InTi₃ in Pm3̄m, no. 221 / DFT (r2SCAN) / wavelength of the reflectance dip: 490 nm / reflectivity at the dip: 46 %
barium chromate(VI) in Cmcm, no. 63 / DFT (r2SCAN) / m_e* along c: 1.6 m0 / m_e*[100]: 1.7 m0 / effective electron mass in the b direction: 1.8 m0